Simulation summary

crystal	symmetry	functional	remark	maximum zone-center phonon frequency (no LO-TO splitting) [cm-1]	measured
rocksalt PbSe	Fm-3m, No. 225	PET-MAD-S 1.6 (machine-learned potential)	without LO-TO splitting	45	zone-centre TO phonon 44 cm⁻¹ (300 K)